Calculated properties

Calculations on BaZr4N6 (P2/c) with r2SCAN meta-GGA yield a compression modulus of 138 GPa.
Calculations on Na2CeO3 (C2/m) with r2SCAN meta-GGA yield a compression modulus of 70 GPa.
Calculations on copper vanadium molybdenum oxide (CuV13Mo14O77) (P1) with HSE06 hybrid DFT yield a computed band-gap energy (incl. SOC) of 1.95 eV.
With HSE06 hybrid DFT, we obtain for NiC4N6 (P42/mnm) a computed Eg of 4.3 eV.
With r2SCAN meta-GGA, we obtain for the CoAlGeO5(010) surface (Cc) (no spin) a surface energy σ of 2.2 J/m^2.
With r2SCAN meta-GGA, we obtain for lithium molybdenum nitride (Li4Mo4N7) (R3m) a magnetic moment of 0.0 μB/atom.
Calculations on a (22-1)-oriented surface of barium zinc sulfide (BaZnS2) (C2/c) with r²SCAN+rVV10 yield a surface energy σ of 0.5 J/m^2.
With r2SCAN meta-GGA, we obtain for the (121) surface of Sr6Ga2O8(NH2)F (C2) a surface energy σ of 0.8 J/m^2.
Calculations on Li6Mg6In6Te17Se (P1) with r2SCAN meta-GGA yield a shear elastic modulus of 12 GPa and a modulus of elasticity in tension of 32 GPa.
Calculations on lanthanum iron silicide (LaFeSi) (P4/nmm) with r2SCAN meta-GGA yield an E_form of -0.5 eV/atom.
Calculations on actinium bismuth sulfide (Ac3BiS3) (Cc) with r²SCAN+rVV10 yield a density ρ of 7.98 g/cm3, an energy above the lowest-energy combination of other phases of 70 meV atom⁻¹ and an atomization energy per atom of 5.45 eV/atom.
Calculations on lanthanum ruthenium germanide (La5RuGe3) (P6_3/mcm) with r2SCAN meta-GGA yield an average volume per atom of 29 Å³ per atom.
With r²SCAN+rVV10, we obtain for the (112) surface of NaSr2BiTe (P4/nmm) a surface energy σ of 0.6 J/m^2.
Calculations on the Ga2AlGe3As3O18(0001) surface (P312) (against: Si) with band alignment (HSE06, as a correction to r²SCAN+rVV10) yield a ΔEc vs Si (HSE06) of -2.04 eV, an energy barrier for hole transfer from silicon calculated with the HSE06 hybrid functional of 5.02 eV and a HSE06 limiting injection barrier from Si of -2.04 eV.
With r2SCAN meta-GGA, we obtain for Li2Mo3S4 (R-3) a shear elastic modulus of 44 GPa and a modulus of elasticity in tension of 110 GPa.
Calculations on the Heusler ScAu2Al(110) surface (slab: large) with r2SCAN meta-GGA yield an E_ads(H) from r2SCAN of -0.36 eV, an energy of adsorption of CO (r²SCAN meta-GGA) of -1.41 eV and a r2SCAN adsorption energy of H relative to that of CO of 1.04 eV.
Calculations on In2SiO5 (C2/c) with r²SCAN+rVV10 yield a shear elastic modulus of 64 GPa and a modulus of elasticity in tension of 168 GPa.
Calculations on the AlSi2C2N(150) surface (Cmc2_1) with r2SCAN meta-GGA yield a surface energy σ of 2.6 J/m^2.
Calculations on (H3O)Cd(HCl)Cl2F (C2/m) with HSE06 hybrid DFT yield a computed lowest direct bandgap of 3.95 eV and a computed band-gap energy (incl. SOC) of 3.94 eV.
Calculations on Ti6O7 (P3121) with r2SCAN meta-GGA yield a compression modulus of 213 GPa.
With HSE06 hybrid DFT, we obtain for ordered Ru2Ge0.5Si2.5 (Pca2_1) a magnetic moment of 0.0 μB/atom.
With r2SCAN meta-GGA, we obtain for tungsten molybdenum nitride (WMo35N19) (Cm) a compression modulus of 322 GPa.
Calculations on a neutral scandium vacancy defect in Sc-Al compound ScAl (P4mm) (Sc-rich) with r2SCAN meta-GGA yield a formation energy E_f of 0.5 eV.
With r²SCAN+U+rVV10, we obtain for BaLa2NiO5 (P-421m) a compression modulus of 100 GPa.